According to HSE06+D3(BJ), PoSe<sub>2</sub> (space group P-1) has a computed band-gap energy of 0.9 eV. According to r2SCAN meta-GGA, FeRe<sub>3</sub>ScTi (space group R3m) has a computed band-gap energy of 0.0 eV. At the HISS level, ZnGa2SiAs4 (space group I-42m) (-2% biaxial strain in the (100) plane) shows a computed band-gap energy of 2.0 eV. At the DFT (PBEsol) level, GaHfZr (space group P4/nmm) shows a computed band-gap energy of 0.0 eV. At the HSE06 hybrid DFT level, Al<sub>3</sub>As<sub>2</sub>In<sub>2</sub>Sb<sub>3</sub> (space group Imm2) shows a computed band-gap energy of 1.2 eV. At the HISS+SOC level, C<sub>2</sub>Hf<sub>3</sub>N<sub>2</sub>Nb (space group Cmmm) shows a computed band-gap energy of 0.0 eV. According to mBEEF, InAlP2 (space group P3m1) (at 1 GPa) has a computed band-gap energy of 2.0 eV. When Al0.5In0.5P (alloy, F-43m) is measured, the smallest direct gap is 2.61 eV (film, 6e+17 carriers per cm³, p-type cladding layer in laser structure, photoreflectance). According to r2SCAN meta-GGA, La3AuAl3Si2 (space group P-62m) has a computed band-gap energy of 0.0 eV. According to HSEsol, AgAl<sub>4</sub> (space group R-3m) (uniaxially strained by -2% along [11-20]) has a computed band-gap energy of 0.0 eV. At the DFT-LDA level, HfNbS2Te2 (space group P3m1) shows a computed band-gap energy of 0.0 eV. At the HSE06 hybrid DFT level, Hg4S2SeTe (space group P-4m2) shows a computed band-gap energy of 0.0 eV. According to HSE06 hybrid DFT, ScCo3B2 (space group P6/mmm) has a computed band-gap energy of 0.0 eV. At the HSE06 hybrid DFT level, GaB2NP2 (space group P3m1) shows a computed band-gap energy of 2.0 eV. At the HSE06 hybrid DFT level, AuIO<sub>2</sub>Sr<sub>2</sub> (space group R-3m) shows a computed band-gap energy of 3.6 eV. At the HSE06 hybrid DFT level, CuRu<sub>2</sub>Ti<sub>3</sub> (space group P4/mmm) shows a computed band-gap energy of 0.0 eV. At the DFT (PBEsol) level, dhcp Pd (uniaxially strained by -0.8% along [11-20]) shows a computed band-gap energy of 0.0 eV. Measurements on unstrained Pd (phase not stated) find a band gap of 0 eV (a metal, no gap). At the HSE06 hybrid DFT level, AgAlCuIr (space group F-43m) shows a computed band-gap energy of 0.0 eV. At the DFT (PBEsol) level, CsPb<sub>2</sub>RbSTe<sub>2</sub> (space group Cm) (applied [001]–[010] shear of +5.4%) shows a computed band-gap energy of 0.8 eV. At the DD-r2SCANH level, SiO2 (space group C2221) (at 2 GPa) shows a computed band-gap energy of 10.4 eV. When SiO2 (hexagonal, P3121) at ambient pressure is measured, the band gap is 8.9 eV (direct). At the DFT (PBEsol) level, GaInPSb (space group P3m1) (constrained to the InGaAsSb lattice) shows a computed band-gap energy of 0.0 eV. At the M06-SX level, SnPbSeTe (space group P63mc) shows a computed band-gap energy of 0.8 eV. At the DFT (PBEsol) level, ScBiO4 (space group Cmmm) shows a computed band-gap energy of 0.2 eV. According to AM05, BBaS<sub>3</sub> (space group P1) has a computed band-gap energy of 1.6 eV. At the DFT (PBEsol) level, CdMgS<sub>2</sub> (space group I-42d) shows a computed band-gap energy of 2.1 eV.